clean (100) surface of TiN, reaction [C4H9S]* + SiH2I2 → I* + [C4H9S]SiH2I at a full inhibitor layer of butanethiol (bound by BuSH → C4H9S* + ½ H2; 5.6 per nm²), 1.78 nm² supercell | r2SCAN+rVV10 (remark: an unconfirmed saddle; other bonds change too; the reference layer relaxed to a lower form) | net Bader charge of the reacting Ti atom at the TS 1.91 e | net Bader charge of the reacting S atom at the TS -0.58 e | net Bader charge of the reacting Si atom at the TS 2.39 e | net Bader charge of the reacting I atom at the TS -0.51 e